First-principles data

Compound	Space group	System	Theory	Mean EB(Hg 4f7/2) with the core hole included [eV]	Largest Hg 4f7/2 core-level shift between any two sites [eV]
Cs2HgAsBr6	Fm-3m	element: Hg	r2SCAN, with a core hole	98.95	0.00